DFT results

* LiBiO2 [P4/nmm, No. 129]: r2SCAN+D4 calculated density 7.46 g/cm³, formation energy with respect to competing phases 63 meV/atom
* Li2MnCl4 [Cmmm, No. 65]: r2SCAN+U+rVV10 calculated density 2.58 g/cm³, formation energy with respect to competing phases 1 meV/atom
* Li2Zr5N7 [R3m, No. 160]: r2SCAN meta-GGA calculated density 5.81 g/cm³, D(E_F) 0.11 per eV per atom
* YbMgS2 [R-3m]: r2SCAN meta-GGA calculated density 5.47 g/cm³, cohesive energy 4.42 eV per atom, D(E_F) 0.114 per eV per atom